PBEsol on HSE06 geometries predicts that Na_Mg-V_Mg in periclase (magnesium oxide) (charge -1, spin 1, about C2v symmetry, nucleus: Na with 6 O at 2.21 to 2.25 Å, part of the defect, 2.25 Å from the atom with the most spin) (remark: the isotropic part lacks core polarization) has an isotropic ²³Na hyperfine coupling a of -3.94 MHz and an axial ²³Na hyperfine coupling b (A∥ = a + 2b) of -0.42 MHz.